{"formula": "Cu3TaSSe3", "sg": "R3m", "xc": "PBEsol", "hole mass (harmonic mean over directions) [m_e]": 0.574, "shear modulus (Hill average) [GPa]": 25.50, "Young's modulus (Hill average) [GPa]": 63.32, "elastic constant C11 [GPa]": 75.62, "elastic constant C12 [GPa]": 22.53, "elastic constant C13 [GPa]": 26.85}
{"formula": "K3F2Br", "sg": "Immm", "case": "(100) face, t_film = 12.8 Å", "xc": "r²SCAN+SOC", "remark": "doubtful: it includes the strain energy of another functional's geometry", "surface energy [J/m2]": 0.32}
{"formula": "CuPdHf", "sg": "P4/mmm", "case": "(110) face, t_film = 9.5 Å", "xc": "r²SCAN", "mean distance to the nearest neighbour [Å]": 2.667, "distance between the film's outermost nuclei [Å]": 7.194, "shortest distance between two atoms [Å]": 2.632}
{"formula": "Al3InAs2Sb2", "sg": "R3m", "case": "neutral Sb antisite on the In site, 32-atom host supercell", "xc": "r²SCAN+rVV10", "net spin moment of the cell [μB]": 0.074, "largest spin moment on one atom [μB]": 0.020}
{"formula": "AuKCl4", "sg": "P21/c", "case": "Ge substitutional on Au (site 1 of 2), 1 of 4 replaced", "xc": "MS0", "net spin moment of the cell [μB]": 1.002, "largest spin moment on one atom [μB]": 0.434}
{"formula": "Ga2Ag2SO3", "sg": "C2", "xc": "r²SCAN", "energy of formation [eV/atom]": -1.17}
{"formula": "Fe2LaPN", "sg": "Cmcm", "case": "(100) face, t_film = 3.7 Å", "xc": "PBEsol", "calculated band gap [eV]": 0.00}
{"formula": "SnZnSeTe", "case": "sheet", "xc": "r²SCAN", "remark": "doubtful", "electron affinity [eV]": 4.61}
{"formula": "AuLaO", "sg": "R-3m", "case": "(11-20) face, t_film = 6.1 Å", "xc": "HSE06", "mean distance to the nearest neighbour [Å]": 2.471, "distance between the film's outermost nuclei [Å]": 4.337, "shortest distance between two atoms [Å]": 2.268}
{"formula": "ordered PtSe1.5Te0.5", "sg": "Pm", "case": "isolated sheet, 2-layer stack", "xc": "r²SCAN+D3(BJ)", "cleavage energy [J/m2]": 0.50}
{"formula": "YNiIn2", "sg": "Cmcm", "case": "(001) surface, 7.3 Å film", "xc": "mBEEF", "remark": "doubtful: it includes the strain energy of another functional's geometry", "surface energy [J/m2]": 1.33}
{"formula": "Bi2KSbO6", "sg": "R3", "case": "neutral vacant Bi site (site 1 of 2), 40-atom cell, μ_i = μ_i(pure element)", "xc": "AM05", "remark": "doubtful: it includes the strain energy of another functional's geometry", "defect formation energy [eV]": 4.92}